DFT results

Within PBEsol, BaFePtP2 (F222) is found to have a magnetization M of 0.00 μB/atom.